DFT results

Compound & Space group & Method & m*$_{DOS}$,h [m₀] & Effective valence band density of states (300 K) [per cm³] & Energy separation between the two highest valence bands [eV] \\
\hline
orthorhombic K(H$_{2}$)(SH) & Pmc2$_{1}$, No. 26 & r²SCAN+rVV10 & 2.9 & 1.3e+20 & 0.21 \\